Simulation summary

formula; space group; system; method; remark; result
ScRuGa₃ intermetallic; Pm3̄m; point defect Sn_Ga (14-fold site), 1 in 18; r²SCAN; -; mean density of states in a window of roughly ±0.4 eV centred on E_F 0.329 states/eV per atom
LaY2AlC; P2/m; Zr substituting for La, 1 in 6; mBEEF; -; mean density of states in a window of roughly ±0.4 eV centred on E_F 0.333 states/eV per atom
K₄ZnSb₂ (potassium zinc antimonide); R3̄m; (112̄0) face, 14.8 Å film; HSE06; -; VBM depth below vacuum 3.32 eV
Ru2IrCuAl2; P4/mmm; (101) surface, 8.4 Å film; WC; -; mean density of states in a window of roughly ±0.2 eV centred on E_F 1.018 states/eV per atom
UCuGa; P63/mmc; (10-10) surface, 4.0 Å film; LDA; -; magnetic moment per atom 0.89 μ_B/atom
ordered MgS₀.₂Te₀.₈; I4̄m2; -; mBEEF; -; effective mass of electrons 0.29 m_0
ZrTa₇C₄ (zirconium tantalum carbide); P3m1; -; MACE-MPA-0 (machine-learned potential); -; "polycrystalline shear modulus in the Voigt-Reuss-Hill approximation 104.1 GPa; Hill Young's modulus E_H 275.4 GPa; highest zone-center phonon frequency of the computed cell 621.8 cm^-1; enthalpy of mixing ΔH_mix from the P3̄m1 end members Ta₂C and Zr₂C 15.56 meV atom⁻¹; ν (Hill average) 0.323; speed of sound (longitudinal, polycrystalline) 5.372 km/s"
AsSCl; P3m1; -; HSE06+D3(BJ); -; "C33 36.00 GPa; C44 10.82 GPa; ν (Hill average) 0.276"
Mg₄PdPtH₈ (magnesium palladium platinum hydride); Cmmm; -; SevenNet-0 (machine-learned potential); -; heat of formation -0.23 eV atom⁻¹
davemaoite (CaSiO₃); Pm3̄m; point defect Se_O, 1 in 24; r²SCAN; -; "calculated maximum gap around the Fermi energy 3.145 eV; calculated energy gap between occupied and unoccupied states 3.145 eV"
Co₂Ni₈Zn intermetallic; C2/m; (100) face, 6.1 Å film; HSE06; doubtful: it includes the strain energy of another functional's geometry; surface energy γ 1.71 J m-2
MgScCu₂Ga₂ intermetallic; P3̄m1; neutral point defect Mg_Cu, 36-atom cell, from the pure elements; r2SCAN+rVV10; -; E_form 0.63 eV
NbSn₅ intermetallic; Pmma; point defect Ta_Nb, 1 in 4; HSE06; -; substitutional energy 0.50 eV
monoclinic Pb₂CoTeO₆; C2/m; neutral point defect Va_O (site 1 of 2), 30-atom cell, from the pure elements; r2SCAN+rVV10; -; E_form 2.83 eV
Ni₄Zn₃Ge (nickel zinc germanide); I4/mmm; (100) face, 3.8 Å film; HSE06; doubtful; mean density of states in a window of roughly ±0.2 eV centred on E_F 0.373 states/eV per atom
IrPdZnSn intermetallic; I4̄m2; -; r²SCAN; -; cell volume per atom 15.6 Å3/atom
Sc₃As₂Te; C2/m; -; PBEsol; -; compression modulus 84 GPa
Co₃Ni₅ intermetallic; Pmm2; neutral point defect Co_Ni (site 5 of 5), 32-atom cell, Co-rich; r²SCAN; -; E_form -0.02 eV
TiPd₅Sb (titanium palladium antimonide); P4/mmm; point defect Pb_Sb, 1 in 4; HISS; -; mean density of states in a window of roughly ±0.4 eV centred on E_F 0.317 states/eV per atom
β′-MoO₃; -; point defect Ge_Mo (site 2 of 2), 1 in 8; r²SCAN; -; "net μ_spin per cell 2 μ_B; maximum site-projected spin moment 0.775 μ_B"
TiNiSb (titanium nickel antimonide); F4̄3m; (110) face, 12.5 Å film; BLYP; -; work function 4.00 eV
In₂B₂As₃Sb; Cm; -; MACE-MPA-0 (machine-learned potential); doubtful: it relaxed to a cell whose proportions differ from the given one's by over 8%; "polycrystalline shear modulus in the Voigt-Reuss-Hill approximation 17.17 GPa; Hill Young's modulus E_H 46.93 GPa; ν (Hill average) 0.366; estimated Vickers hardness (empirical correlation) 2.593 GPa; speed of sound (longitudinal, polycrystalline) 3.766 km/s; polycrystalline transverse sound velocity 1.729 km/s"
ordered In₀.₅Ga₀.₂₅Al₀.₂₅Te; I4̄2m; point defect Cd_In, 1 in 8; PBEsol; doubtful: the cell's symmetry or starting geometry may have kept it from a lower structure; substitutional energy 0.54 eV
BaAgSb (barium silver antimonide); -; (100)-cut slab, about 7 Å thick (on the ordered crystal's own axes), with Cu for the outermost Ag; HSE06; doubtful: the cells may be in different spin or electronic states, so their differences needn't come from the stated change; mean density of states in a window of roughly ±0.2 eV centred on E_F 0.357 states/eV per atom
Co₃Ag intermetallic; Pmmn; -; PBEsol; -; "mean density of states in a window of roughly ±0.4 eV centred on E_F 1.092 states/eV per atom; DOS spin polarization near E_F -71.79 %; polycrystalline shear modulus in the Voigt-Reuss-Hill approximation 62.35 GPa; Hill Young's modulus E_H 167.7 GPa; maximum site-projected spin moment 1.763 μ_B; ν (Hill average) 0.345"
Mg₃Y₃Pd₂Au intermetallic; P6̄2m; (101̄0) face, 19.3 Å film; mBEEF; doubtful: it includes the strain energy of another functional's geometry; surface energy γ 1.18 J m-2
Zr₅N₅O₂; C2/m; neutral point defect Va_Zr (next to 5 N and 1 O), 36-atom cell; MGGAC; doubtful: the average over energy may be far from the value at the Fermi level itself, and can even change the other way; mean density of states in a window of roughly ±0.4 eV centred on E_F 0.083 states/eV per atom
4Hb-TaS₂; -; point defect N_S (site 1 of 2), 1 in 24; rVV10; -; substitutional energy 0.65 eV
Pt₈Ni intermetallic; I4/mmm; (001) face, 7.7 Å film; r²SCAN; -; surface energy γ 2.07 J m-2
Rb₂CrCl₄ (rubidium chromium chloride); I4/mmm; (001) face, 7.9 Å film; PBEsol; -; surface energy γ 0.09 J m-2
BaHgSnS4; Ama2; neutral Hg vacancy, 28-atom cell; r²SCAN; -; "average outward breathing displacement of the defect's nearest neighbours -0.019 angstrom; maximum change in position of a host atom 0.437 angstrom"
Mn₂Co₄Ga₂C (manganese cobalt gallium carbide); I4/mmm; (101) face, 8.4 Å film; PBEsol; -; work function 4.94 eV